Calculated properties

We ran r2SCAN on BaZnTe2O7 (Ama2) (at 2.5 GPa) and found that its ε_s is 13.8.
We ran GLLB-SC on Ruddlesden-Popper Ba2SnO4 (I4/mmm) (+2% uniaxial strain along [110]) and found that its calculated E_gap is 5.16 eV.
We ran HSE06+BSE on KAgC2 (No. 123) and found that its lowest direct exciton binding energy is 0.932 eV and its n at 589 nm including e–h interaction is 2.171.
We ran SevenNet-l3i5+D3(BJ) (machine-learned potential) on In2Ga4PBi5 (P3m1) and found that its ΔH_f is 0.06 eV atom⁻¹.